DFT results

Q: What does HSE06 on r2SCAN geometries give for a Ga atom (bonded to 4 O; 3.19 Å from the defect) at an O vacancy (charge +2; the missing O was bonded to 2 In and 1 Ga; nearest metals In at 2.4 Å, Ga at 2.5 Å, In at 2.6 Å, Ga at 3.2 Å and In at 3.4 Å) in amorphous InGaZnO4 of low density (5.24 g/cm³) (remark: such values missed their lab check; a learned potential made the glass)?
A: The C_Q(⁷¹Ga) is -23.4 MHz.